Computed values

According to r²SCAN+rVV10 with HSE06 band edges, Ru on Pb's site in rock-salt PbSe (Fm-3m) (in the growth that favours it most, with chemical potentials relative to the elements of 0 eV for Ru and -0.51 eV for Pb) (remark: not checked against measurements) has a formation energy with Fermi level at valence band top (charge +3) of 1.71 eV, a formation energy with Fermi level at valence band top (charge +2) of 1.73 eV, a formation energy with Fermi level at valence band top (charge +1) of 1.90 eV, a formation energy with Fermi level at valence band top (charge 0) of 2.40 eV, a formation energy with Fermi level at valence band top (charge -1) of 3.45 eV and a formation energy with Fermi level at valence band top (charge -2) of 4.23 eV.
According to optB88-vdW//rev-vdW-DF2, SiH₃ on the Si-terminated PtSi(011) surface (axes b < a < c) with a precoverage of 17.7 Pt per nm² (surface cell area 1.58 nm²) (remark: the same calculation in rev-vdW-DF2 missed its lab check on clean surfaces; a bond is so stretched that an adsorbate may be little more than its pieces) has a formation energy (against SiH4(g) and H2(g)) of -1.66 eV and a change in adsorption energy from the clean surface (positive if weaker) of -0.76 eV.
At the HSE06 (partly with r²SCAN force constants) + T-matrix level, interstitial O in zinc-blende InP (F-43m) (neutral) (remark: not checked against measurements; rough, as an atom is too loosely held to be harmonic) shows a lowest resonant phonon-scattering frequency (sharp or broad, from the scattering phase shifts) of 0.96 THz.
According to r²SCAN, an In atom (bonded to 5 O at 2.07 to 2.24 Å) in amorphous ternary oxide containing indium and gallium in a mole ratio of 2 to 1 (sample 4, generated by quenching, no defect introduced) (remark: such values missed their lab check, which had only other elements; a learned potential made the glass) has a quadrupole coupling C_Q of ¹¹⁵In of 278 MHz and a field-gradient asymmetry η of 0.27.
According to r²SCAN on r²SCAN+rVV10 geometries, the reaction Mg-O + NH3 → Mg-NH2 + H-O of one molecule with one Mg-O bond in amorphous phase of CaMgSi₂O₆ (a 1.97-Å bond chosen so that the product is low in energy, with 4 O on the attacked Mg and 1 Si plus 2 Mg on the leaving O at 112° and 125° to the bond) (remark: barely checked against measurements; a learned potential made the glass; other bonds change too; probably about 0.2 eV too low, to judge by coupled cluster on molecules; the search is unsure in glasses with a metal; includes the molecule's move from another atom, where it may react more easily; the attacked bond doesn't fully break) has an activation barrier (from the molecule's lowest state beside the bond) of 1.49 eV.
According to r²SCAN+rVV10, the etch step (*NH)(*O)SiF2 + HCl(g) → (*NH)SiClF2 + *OH (HCl breaking the Si-O back bond; once the site has reacted with 1 HF) on amorphous Si₂N₂O surface with 1.7 NH₂/nm², 3.4 OH/nm² and 3.4 NH/nm² (the Si whose 1.62 Å bond is severed, initially bonded to F (1.58, 1.60 Å), O (1.62 Å) and N (1.68 Å), simulation cell of 1.18 nm²) (remark: its edge-sharing tetrahedra may be unusually reactive; one patch of a glass that a learned potential made; one site of one small amorphous model; the surface is metastable, as it has a lower form) has a change in the cell's outward dipole (with the products adsorbed, from the surface before the step) of -0.56 e Å.
At the LDA level, perovskite BaTiO₃ with 4 K for Ba and 4 Nb for Ti per 8 formula units (Cc (No. 9), one stress-free SQS cell, pseudocubic setting with a ≤ b ≤ c) (remark: not checked against measurements; includes local shifts around the defects) shows a mean polar displacement of Ti along a of 0.030 Å, a mean polar displacement of Ti along b of 0.079 Å and a mean polar displacement of Ti along c of 0.079 Å.
At the optB88-vdW//rev-vdW-DF2 level, the reaction SiHCl3* → SiCl3* + H* on Si-terminated IrSi(011) (axes b < a < c) precovered with 5.1 F per nm² (1.57 nm² cell) (remark: the same calculation in rev-vdW-DF2 missed its lab check on clean surfaces' barriers) shows an activation barrier from the adsorbed reactant of 0.40 eV and an energy of the transition state less that on the clean surface, both relative to the gas of 0.26 eV.
According to r²SCAN+rVV10, an N atom (in C11H24HfN3; bonded to H, 2 C and Hf; donating an H bond to O) of reacted HfCp(NMe2)3 (turned into C11H24HfN3 (with H from the slab, on Hf and O)) on hydroxylated monoclinic HfO2(001), with 7.6 bridging OH per nm² (coverage 0.95 per nm²) (remark: other products may be lower) has a bond length N-H of 1.05 Å, a bond length N-C of 1.48 Å, a bond length N-Hf of 2.31 Å, a hydrogen-bond length from H to its acceptor (donated to O) of 1.62 Å and a height above the adsorbate-free surface's top heavy atom of 1.7 Å.
At the r²SCAN level, an In atom (neighbours O at 2.06, 2.07, 2.16, 2.23 and 2.31 Å; nearest metal Zn at 3.20 Å; 3.67 Å from the defect) at an O vacancy (charge +2; the missing O was bonded to 2 In and 2 Zn; nearest metals Zn at 2.1 Å, Zn at 2.2 Å, In at 2.3 Å, In at 2.8 Å and In at 3.3 Å) in amorphous ternary oxide containing indium and zinc in a mole ratio of 1 to 1 (remark: not checked against measurements; a learned potential made the glass; without the cell's charged background, about 0.2 eV higher per unit of positive charge; with the core hole its sign may differ) shows an initial-state In 1s binding-energy shift (relative to its element's mean in the defect-free film) of 0.66 eV and an initial-state In 1s binding-energy shift (relative to the same atom without the defect) of 0.68 eV.
According to r²SCAN on HSE06 geometries, W on the Hf site (W_{Hf}) in ordered Hf₀.₅Zr₀.₅O₂ (Pc, no. 7) (polar orthorhombic phase, Hf and Zr in alternate (001) planes, charge +1, spin 1/2, about C1 symmetry, nucleus: O with 1 W at 2.00 Å, 2 Zr at 2.16 to 2.27 Å and 1 Hf at 2.37 Å, 2.0 Å from the atom with the most spin) (remark: in a test radical the isotropic part was over 25% off the all-electron value) has an isotropic ¹⁷O hyperfine coupling a of -0.95 MHz and an axial ¹⁷O hyperfine coupling b (A∥ = a + 2b) of -3.86 MHz.
According to r²SCAN+rVV10, a rock-salt MgO supercell with 4 of its 16 Mg atoms replaced by Be (one quasi-random supercell, film orientation: (001), lattice clamped to: NbN, film space group: P1) (remark: not checked against measurements; the rock-salt cell is far from its ideal form) has a largest displacement of Be from its ideal site of 0.91 Å.
At the TASK level, extra O atom at an interstitial site near the amorphous Al₂O₃/amorphous InGa₃Zn₂O₈ interface (1.9 Å into the amorphous InGa3Zn2O8 from interface 1, bonded to 2 Ga + 1 Zn at charge +1, bonded to 1 Ga + 1 In + 1 Zn at charge -2) (remark: one site in one model; a metastable level in HSE06; the glass itself may hold the carrier; includes a wider rearrangement of the stack; the defect moves or rebonds away from this site; not converged with the cell's size; its depth differs with its charge; the same calculation in HSE06 missed its lab check) shows a transition level above valence band of amorphous InGa3Zn2O8 (-1/-2) of 0.02 eV.
At the r²SCAN+rVV10 level, the etch step (*F)(*O)2(*OH)GaF2 → the surface without it + GaF3(g) (GaF3 leaving; once the site has reacted with 3 HF) on bare β-Ga2O3(010) (1.37 nm² cell) (remark: it's only for a move to another site; the saddle may be that of another motion; the surface is metastable, as it has a lower form) shows a Ga-O distance at the transition state (a bond that the reaction breaks, shortest of 3) of 2.87 Å, a Ga-O distance at the transition state (a bond that the reaction breaks, longest of 3) of 4.45 Å, a F-Ga distance at the transition state (a bond that the reaction breaks, shorter of two) of 3.06 Å and a F-Ga distance at the transition state (a bond that the reaction breaks, longer of two) of 4.04 Å.
At the PBEsol on r²SCAN geometries level, Rh on the C site (Rh_{C}) in Mo₂C (Pbcn, no. 60) (chemical-potential range limited by precipitation of the pure elements or by vacancies forming spontaneously, without other compounds as competing phases) (remark: not checked against measurements) shows a solution energy (Mo-rich, Rh from bulk Rh) of 4.47 eV and a solution energy (C-rich, Rh from bulk Rh) of 5.08 eV.
At the LAK on r²SCAN geometries level, a Ga atom (bonded to 4 O; 3.07 Å from the defect) at interstitial H (charge -1; as H on metal; nearest metals In at 1.7 Å, Ga at 2.3 Å, Ga at 2.7 Å, Ga at 2.9 Å and Ga at 3.0 Å) in amorphous ternary oxide containing indium and gallium in a mole ratio of 1 to 5 (remark: such values missed their lab check; a learned potential made the glass; usually not the lowest form at this charge; includes a lasting rearrangement of the glass) shows a quadrupole coupling C_Q of ⁷¹Ga of 21.3 MHz.